Crystal & Space group & Functional & Result \\
\hline
HfF4 & P4_2/m, #84 & r2SCAN meta-GGA & number of electrons in occupied 5d states per Hf atom 1.4; DOS-weighted average of E − E_VBM over occupied Hf 5d states -3.60 eV; number of electrons in occupied 2p states per F atom 5.5; DOS-weighted average of E − E_VBM over occupied F 2p states -2.22 eV \\
NpPaAc2N6 & P2_1/c, #14 & r2SCAN meta-GGA & number of electrons in occupied 2p states per N atom 3.7; DOS-weighted average of E − E_VBM over occupied N 2p states -2.22 eV \\
La3PSe2 & C2/m, #12 & r²SCAN+rVV10 & number of electrons in occupied 5d states per La atom 2.0; number of electrons in occupied 4f states per La atom 0.2; centroid of the occupied La 4f PDOS (EF = 0) -2.43 eV; number of electrons in occupied 3p states per P atom 3.7; centroid of the occupied P 3p PDOS (EF = 0) -2.74 eV; number of electrons in occupied 4p states per Se atom 4.5 \\
Ba2MgGa4Al3 & P-4m2 & r2SCAN meta-GGA & number of electrons in occupied 5p states per Ba atom 5.9; centroid of the occupied Ba 5p PDOS (EF = 0) -13.45 eV; number of electrons in occupied 4s states per Ga atom 1.2; centroid of the occupied Ga 4s PDOS (EF = 0) -6.22 eV; number of electrons in occupied 4p states per Ga atom 2.6; centroid of the occupied Ga 4p PDOS (EF = 0) -2.37 eV \\
AgPt6Pd5 & Immm, #71 & r2SCAN meta-GGA & number of electrons in occupied 4d states per Pd atom 9.2; centroid of the occupied Pd 4d PDOS (EF = 0) -2.71 eV; number of electrons in occupied 5d states per Pt atom 9.0; centroid of the occupied Pt 5d PDOS (EF = 0) -3.02 eV; number of electrons in occupied 4d states per Ag atom 9.8; centroid of the occupied Ag 4d PDOS (EF = 0) -4.34 eV \\
SnAlHf4N2 & P-6m2, #187 & r2SCAN meta-GGA & number of electrons in occupied 5d states per Hf atom 2.8; centroid of the occupied Hf 5d PDOS (EF = 0) -3.22 eV; number of electrons in occupied 3p states per Al atom 2.2; centroid of the occupied Al 3p PDOS (EF = 0) -2.82 eV; number of electrons in occupied 5s states per Sn atom 1.3; centroid of the occupied Sn 5s PDOS (EF = 0) -8.30 eV \\
ScHfZnAl & P4mm & r2SCAN meta-GGA & number of electrons in occupied 3d states per Sc atom 2.1; centroid of the occupied Sc 3d PDOS (EF = 0) -1.88 eV; number of electrons in occupied 5d states per Hf atom 3.4; centroid of the occupied Hf 5d PDOS (EF = 0) -2.19 eV; number of electrons in occupied 3d states per Zn atom 9.9; centroid of the occupied Zn 3d PDOS (EF = 0) -7.57 eV \\
Sn2NbTi3N2 & P3m1, #156 & r2SCAN meta-GGA & number of electrons in occupied 3d states per Ti atom 2.8; centroid of the occupied Ti 3d PDOS (EF = 0) -2.66 eV; number of electrons in occupied 4d states per Nb atom 4.0; centroid of the occupied Nb 4d PDOS (EF = 0) -3.03 eV; number of electrons in occupied 5s states per Sn atom 1.4; centroid of the occupied Sn 5s PDOS (EF = 0) -7.98 eV \\
SrCaMnNbO6 & I-4m2 & r²SCAN+U & number of electrons in occupied 3d states per Mn atom 4.9; DOS-weighted average of E − E_VBM over occupied Mn 3d states -4.41 eV; number of electrons in occupied 4d states per Nb atom 2.6; DOS-weighted average of E − E_VBM over occupied Nb 4d states -5.55 eV; number of electrons in occupied 2p states per O atom 5.1; DOS-weighted average of E − E_VBM over occupied O 2p states -3.96 eV \\
Pd2Ni2Fe3 & Cmmm, #65 & r2SCAN meta-GGA & number of electrons in occupied 3d states per Fe atom 6.5; centroid of the occupied Fe 3d PDOS (EF = 0) -3.36 eV; number of electrons in occupied 3d states per Ni atom 8.8; centroid of the occupied Ni 3d PDOS (EF = 0) -2.36 eV; number of electrons in occupied 4d states per Pd atom 9.3; centroid of the occupied Pd 4d PDOS (EF = 0) -3.51 eV \\
MnMg2BaTe4 & Cmcm, #63 & r²SCAN+rVV10 & number of electrons in occupied 5p states per Ba atom 6.0; DOS-weighted average of E − E_VBM over occupied Ba 5p states -13.27 eV; number of electrons in occupied 3d states per Mn atom 5.5; DOS-weighted average of E − E_VBM over occupied Mn 3d states -3.05 eV; number of electrons in occupied 5s states per Te atom 1.9; DOS-weighted average of E − E_VBM over occupied Te 5s states -10.52 eV \\
Cs2U3H4P6O20 & C2/m, #12 & r²SCAN+U & number of electrons in occupied 1s states per H atom 1.1; DOS-weighted average of E − E_VBM over occupied H 1s states -5.60 eV; number of electrons in occupied 3p states per P atom 1.3; DOS-weighted average of E − E_VBM over occupied P 3p states -6.75 eV; number of electrons in occupied 2p states per O atom 4.9; DOS-weighted average of E − E_VBM over occupied O 2p states -4.16 eV \\
Bi2BrF5 & Immm, #71 & r2SCAN meta-GGA & number of electrons in occupied 2p states per F atom 5.6; DOS-weighted average of E − E_VBM over occupied F 2p states -3.30 eV \\
La8Zn2Ga & C2/m & r2SCAN meta-GGA & number of electrons in occupied 5d states per La atom 2.4; centroid of the occupied La 5d PDOS (EF = 0) -1.16 eV; number of electrons in occupied 4f states per La atom 0.1; centroid of the occupied La 4f PDOS (EF = 0) -0.76 eV; number of electrons in occupied 3d states per Zn atom 9.9; centroid of the occupied Zn 3d PDOS (EF = 0) -7.13 eV \\
Y2CoCdC & P4/mmm & r2SCAN meta-GGA & number of electrons in occupied 2p states per C atom 3.4; centroid of the occupied C 2p PDOS (EF = 0) -3.44 eV \\
Y2ZnAl2 & C2/m & r2SCAN meta-GGA & number of electrons in occupied 4d states per Y atom 2.1; centroid of the occupied Y 4d PDOS (EF = 0) -1.61 eV; number of electrons in occupied 3d states per Zn atom 9.9; centroid of the occupied Zn 3d PDOS (EF = 0) -7.34 eV; number of electrons in occupied 3p states per Al atom 2.6; centroid of the occupied Al 3p PDOS (EF = 0) -2.01 eV \\
C15H10Br2N2O2 & P-1 & r²SCAN+rVV10 & number of electrons in occupied 2p states per C atom 2.6; DOS-weighted average of E − E_VBM over occupied C 2p states -5.86 eV; number of electrons in occupied 1s states per H atom 0.6; DOS-weighted average of E − E_VBM over occupied H 1s states -5.97 eV; number of electrons in occupied 2p states per O atom 4.3; DOS-weighted average of E − E_VBM over occupied O 2p states -5.66 eV \\
Nd4N2Te3 & Pnma, #62 & r²SCAN+rVV10 & number of electrons in occupied 5p states per Te atom 4.6; DOS-weighted average of E − E_VBM over occupied Te 5p states -2.43 eV \\
ZnAuPdTi & F-43m, #216 & r2SCAN meta-GGA & number of electrons in occupied 3d states per Ti atom 2.9; centroid of the occupied Ti 3d PDOS (EF = 0) -2.23 eV; number of electrons in occupied 4d states per Pd atom 9.4; centroid of the occupied Pd 4d PDOS (EF = 0) -3.46 eV; number of electrons in occupied 5d states per Au atom 9.6; centroid of the occupied Au 5d PDOS (EF = 0) -5.48 eV \\
CoZr3As2 & Pnma, #62 & r2SCAN meta-GGA & number of electrons in occupied 4d states per Zr atom 3.2; centroid of the occupied Zr 4d PDOS (EF = 0) -2.38 eV; number of electrons in occupied 3d states per Co atom 7.9; centroid of the occupied Co 3d PDOS (EF = 0) -2.12 eV; number of electrons in occupied 4s states per As atom 1.5; centroid of the occupied As 4s PDOS (EF = 0) -12.19 eV \\
USn3 & Pm-3m & r2SCAN meta-GGA & number of electrons in occupied 5p states per Sn atom 2.4; centroid of the occupied Sn 5p PDOS (EF = 0) -3.20 eV \\
ScTl3F6 & Fm-3m, #225 & r2SCAN meta-GGA & number of electrons in occupied 6s states per Tl atom 1.8; DOS-weighted average of E − E_VBM over occupied Tl 6s states -3.23 eV; number of electrons in occupied 6p states per Tl atom 0.4; DOS-weighted average of E − E_VBM over occupied Tl 6p states -3.82 eV; number of electrons in occupied 3d states per Sc atom 1.1; DOS-weighted average of E − E_VBM over occupied Sc 3d states -3.98 eV \\
BiMgCa2N & P4/mmm, #123 & r2SCAN meta-GGA & number of electrons in occupied 6s states per Bi atom 1.8; centroid of the occupied Bi 6s PDOS (EF = 0) -10.78 eV; number of electrons in occupied 6p states per Bi atom 4.9; centroid of the occupied Bi 6p PDOS (EF = 0) -2.20 eV; number of electrons in occupied 2p states per N atom 4.9; centroid of the occupied N 2p PDOS (EF = 0) -2.42 eV \\
HfNI & R-3m, #166 & r²SCAN+rVV10 & number of electrons in occupied 5d states per Hf atom 2.1; DOS-weighted average of E − E_VBM over occupied Hf 5d states -3.83 eV; number of electrons in occupied 2p states per N atom 4.1; DOS-weighted average of E − E_VBM over occupied N 2p states -3.55 eV; number of electrons in occupied 5p states per I atom 5.2; DOS-weighted average of E − E_VBM over occupied I 5p states -2.69 eV \\
Pd6VY & P4/mmm, #123 & r2SCAN meta-GGA & number of electrons in occupied 4d states per Y atom 2.0; centroid of the occupied Y 4d PDOS (EF = 0) -2.94 eV; number of electrons in occupied 3d states per V atom 3.6; centroid of the occupied V 3d PDOS (EF = 0) -1.98 eV; number of electrons in occupied 4d states per Pd atom 9.3; centroid of the occupied Pd 4d PDOS (EF = 0) -2.89 eV \\
RhNi2P & Cmcm, #63 & r2SCAN meta-GGA & number of electrons in occupied 3d states per Ni atom 8.8; centroid of the occupied Ni 3d PDOS (EF = 0) -2.11 eV; number of electrons in occupied 4d states per Rh atom 8.3; centroid of the occupied Rh 4d PDOS (EF = 0) -2.66 eV; number of electrons in occupied 3p states per P atom 3.6; centroid of the occupied P 3p PDOS (EF = 0) -6.06 eV \\
Sc7Cs2CCl18 & R-3, #148 & r²SCAN+rVV10 & number of electrons in occupied 3p states per Cl atom 5.5; centroid of the occupied Cl 3p PDOS (EF = 0) -4.95 eV \\
Al2GaLa6 & Immm, #71 & r2SCAN meta-GGA & number of electrons in occupied 5d states per La atom 2.2; centroid of the occupied La 5d PDOS (EF = 0) -1.09 eV; number of electrons in occupied 4f states per La atom 0.1; centroid of the occupied La 4f PDOS (EF = 0) -0.68 eV; number of electrons in occupied 4s states per Ga atom 1.3; centroid of the occupied Ga 4s PDOS (EF = 0) -5.72 eV \\
HgBa2Li3Sb4 & P-4m2, #115 & r²SCAN+rVV10 & number of electrons in occupied 5p states per Sb atom 4.4; centroid of the occupied Sb 5p PDOS (EF = 0) -2.25 eV \\
Pd4Ca3Si2 & C2/m, #12 & r2SCAN meta-GGA & number of electrons in occupied 4d states per Pd atom 9.5; centroid of the occupied Pd 4d PDOS (EF = 0) -3.42 eV; number of electrons in occupied 3p states per Si atom 3.2; centroid of the occupied Si 3p PDOS (EF = 0) -3.13 eV \\
Hg2TeI & Ima2 & r²SCAN+rVV10 & number of electrons in occupied 5p states per I atom 5.7; centroid of the occupied I 5p PDOS (EF = 0) -2.48 eV \\
AlRh4Y2Ge3 & P-4m2, #115 & r2SCAN meta-GGA & number of electrons in occupied 4d states per Y atom 1.9; centroid of the occupied Y 4d PDOS (EF = 0) -2.64 eV; number of electrons in occupied 4d states per Rh atom 8.4; centroid of the occupied Rh 4d PDOS (EF = 0) -2.91 eV; number of electrons in occupied 3p states per Al atom 2.0; centroid of the occupied Al 3p PDOS (EF = 0) -3.59 eV \\